DFT (r2SCAN) predicts that Pb₂Sb₂O₄BrCl (Amm2, orthorhombic) (-1.6% uniaxial strain parallel to [001]) has a lattice parameter a of 5.495 Å, a b of 5.688 Å, a cell parameter along the c axis of 12.41 Å, a density of 7.165 g/cm³, an average nearest-neighbor distance of 2.404 Å and a minimum first-shell coordination distance d_min of Cl of 3.155 Å.

DFT (r2SCAN) predicts that La4Lu (R-3m) (at 2 GPa) has a lattice parameter a of 3.609 Å, a cell parameter along the c axis of 43.98 Å, a density of 7.338 g/cm³, an average nearest-neighbor distance of 3.545 Å and a mean distance d_avg of the 12 nearest atoms from the Lu site of 3.556 Å.

DFT (r2SCAN) gives IrIn₆ (P4/mmm, tetragonal) ((001) biaxial strain, ε = -3%) a lattice parameter a of 4.451 Å, a cell parameter along the c axis of 8.293 Å, a density of 8.905 g/cm³, an average nearest-neighbor distance of 2.857 Å, a minimum first-shell coordination distance d_min of In of 2.741 Å and a maximum first-shell In–neighbour separation r_max of 3.382 Å.

DFT (r2SCAN) predicts that Cu₁₀SnGe (C2/m, monoclinic) has a lattice parameter a of 7.622 Å, a b of 7.621 Å, a cell parameter along the c axis of 5.542 Å, a density of 9.073 g/cm³, an average nearest-neighbor distance of 2.529 Å and a β angle of the conventional unit cell of 109.9 deg.